- vonsenite (BFe$_{3}$O$_{5}$): r2SCAN+U elastic shear modulus 60 GPa, modulus of elasticity 161 GPa
- YFe2B2 in I4/mmm, no spin: DFT (r2SCAN) elastic shear modulus 70 GPa, modulus of elasticity 177 GPa
- CeGd2Au2 in Pbam: DFT (r2SCAN) elastic shear modulus 18 GPa, modulus of elasticity 49 GPa
- scandium titanium boride Sc$_{2}$TiB$_{5}$ in Cmcm, No. 63: DFT (PBE) elastic shear modulus 194 GPa, modulus of elasticity 437 GPa
- Pr2BeMnO6 in R-3: DFT (r2SCAN) elastic shear modulus 71 GPa, modulus of elasticity 190 GPa
- silver mercury indium selenide AgHg$_{2}$InSe$_{4}$ in I$\bar{4}$2m, No. 121: r2SCAN+rVV10 elastic shear modulus 12 GPa, modulus of elasticity 33 GPa
- zirconium iridium silicide ZrIrSi in Pnma, No. 62: DFT (PBE) elastic shear modulus 111 GPa, modulus of elasticity 282 GPa
- Li2Y3CuGe3 in R3m: DFT (r2SCAN) elastic shear modulus 53.2 GPa, modulus of elasticity 129 GPa
- CCr$_{2}$Na$_{2}$P$_{2}$ in I4/mmm, No. 139: r2SCAN+rVV10 elastic shear modulus 44.3 GPa, modulus of elasticity 111 GPa
- vanadium oxide VO$_{2}$ in Pca2$_{1}$, No. 29: r2SCAN+U elastic shear modulus 103.9 GPa, modulus of elasticity 271 GPa
- YCuP2 in P4/nmm: DFT (PBE) elastic shear modulus 46 GPa, modulus of elasticity 121 GPa
- rubidium copper selenide RbCu$_{4}$Se$_{3}$ in P4/mmm, No. 123: DFT (r2SCAN) elastic shear modulus 17 GPa, modulus of elasticity 45 GPa